Compound & Symmetry & Functional & Formation energy from the elements [eV/atom] \\
\hline
Sc$_6$ZrTa & Pmm2, no. 25 & MACE-MPA-0 (machine-learned potential) & 0.05 \\
Zr$_3$NbSi$_2$ & Cmcm, no. 63 & BEEF-vdW & -0.74 \\